Simulation summary

## Ca2LaIr (Cmcm)
r²SCAN results
density of electronic states g(E) within roughly 0.2 eV on either side of the Fermi level: 0.564 states/eV per atom

## Zr$_{4}$C$_{2}$PSe (P$\bar{6}$m2)
DFT-LDA results
density of electronic states g(E) within roughly 0.2 eV on either side of the Fermi level: 0.380 states/eV per atom

## V6Cu3Ag (Amm2), +2% biaxial strain in the (100) plane
vdW-DF2 results
density of electronic states g(E) within roughly 0.2 eV on either side of the Fermi level: 0.866 states/eV per atom

## B2 VRu (Pm-3m), -1.2% uniaxial strain along [111]
AM05 results
density of electronic states g(E) within roughly 0.2 eV on either side of the Fermi level: 1.588 states/eV per atom
mean carrier speed at the Fermi energy: 3.120 10⁵ m/s
strain-induced change in total energy: 1.843 meV per atom
uniaxial stress (tension positive): -3.738 GPa

## ScCu$_{2}$Co (P4/mmm), on the lattice of ScIr2Co
r²SCAN results
density of electronic states g(E) within roughly 0.2 eV on either side of the Fermi level: 0.707 states/eV per atom
mean carrier speed at the Fermi energy: 2.598 10⁵ m/s
spin polarization near E$_{F}$: -29.46 %
largest local spin magnetic moment μ$_{spin}$: 1.074 μ_B

## FePt$_{2}$Pd$_{6}$ (C2/m), +4.5% shear strain between [001] and [010]
HSE results
density of electronic states g(E) within roughly 0.2 eV on either side of the Fermi level: 0.477 states/eV per atom
spin polarization near E$_{F}$: -48.18 %
largest local spin magnetic moment μ$_{spin}$: 3.826 μ_B

## ZrPt$_{7}$ (Fm$\bar{3}$m), -1.5% uniaxial strain along [111]
v2-sregTM results
density of electronic states g(E) within roughly 0.2 eV on either side of the Fermi level: 0.981 states/eV per atom

## TiRh3 (Pm-3m), +2.4% biaxial strain in the (110) plane
GGA-PBEsol results
remark: doubtful: the k-mesh, or the interpolation on it, may be too coarse
density of electronic states g(E) within roughly 0.2 eV on either side of the Fermi level: 0.986 states/eV per atom

## CuSi (P6$_{3}$/mmc)
DFT-LDA results
remark: doubtful
density of electronic states g(E) within roughly 0.2 eV on either side of the Fermi level: 0.374 states/eV per atom

## trigonal BaSi$_{2}$
MS-PBEl results
density of electronic states g(E) within roughly 0.2 eV on either side of the Fermi level: 0.251 states/eV per atom
mean carrier speed at the Fermi energy: 5.599 10⁵ m/s

## La$_{4}$Ag$_{2}$CdGa (R$\bar{3}$m), on the lattice of La4Ag2InGa
BEEF-vdW results
density of electronic states g(E) within roughly 0.2 eV on either side of the Fermi level: 1.284 states/eV per atom

## Hf$_{2}$ZrSe$_{4}$Te$_{2}$ (Cm), on the lattice of Hf2TiSe4Te2
rev-vdW-DF2 results
density of electronic states g(E) within roughly 0.2 eV on either side of the Fermi level: 0.223 states/eV per atom